First-principles data

[HSE06] tetragonal YGaSi2 in P4/mmm, tetragonal: N(E) within ~0.4 eV of EF = 0.330 states/eV per atom, isotropic shear modulus μ (Hill approximation) = 41.77 GPa, Young's modulus E in the Hill approximation = 107.5 GPa, elastic stiffness coefficient c11 = 127.6 GPa, elastic stiffness coefficient c12 = 58.44 GPa, elastic stiffness coefficient c13 = 66.04 GPa
[LDA] TaNbIr6 in P-3m1, 2 + 2 superlattice: N(E) within ~0.4 eV of EF = 0.430 states/eV per atom
[PBEsol] SrZn2Bi2 in I4/mmm: N(E) within ~0.4 eV of EF = 0.310 states/eV per atom
[LDA] TiPtPdAu in I-4m2: N(E) within ~0.4 eV of EF = 0.477 states/eV per atom
[vdW-DF-C09] orthorhombic MoAsP in Pmc21, orthorhombic, superlattice with 1/1 periodicity: N(E) within ~0.4 eV of EF = 0.227 states/eV per atom
[rSCAN] Fe2PtPdSiGe in P4mm, 2 + 2 superlattice: N(E) within ~0.4 eV of EF = 0.527 states/eV per atom, degree of spin polarisation around EF = -63.16 %, highest spin moment of any atom = 2.238 Bohr magnetons
[TM] orthorhombic Ti4InPb in Amm2, orthorhombic, superlattice with 1/1 periodicity: N(E) within ~0.4 eV of EF = 1.088 states/eV per atom
[r2SCAN] monoclinic IrRhCo8 in P2/m, monoclinic, superlattice with 1/1 periodicity: N(E) within ~0.4 eV of EF = 0.884 states/eV per atom, degree of spin polarisation around EF = -62.06 %, highest spin moment of any atom = 1.956 Bohr magnetons
[HSE06] orthorhombic TiRhCu2Ni2 in Imm2, orthorhombic, superlattice with 1/1 periodicity (remark: doubtful: the average over energy may be far from the value at the Fermi level itself, and can even change the other way): N(E) within ~0.4 eV of EF = 0.491 states/eV per atom
[r2SCAN] tetragonal NbMnNi2 in I4/mmm, tetragonal: N(E) within ~0.4 eV of EF = 0.677 states/eV per atom, degree of spin polarisation around EF = -49.04 %, highest spin moment of any atom = 3.064 Bohr magnetons
[r²SCAN+SOC] NbAl in P4/mmm: N(E) within ~0.4 eV of EF = 0.502 states/eV per atom
[r2SCAN] tetragonal AuZn3 in I4/mmm, tetragonal: N(E) within ~0.4 eV of EF = 0.222 states/eV per atom